compound, space group, system, theory, calculated energy band gap [eV]
Ga3PO7, R3m, +2% biaxial strain parallel to (0001), HSE06@PBE, 4.59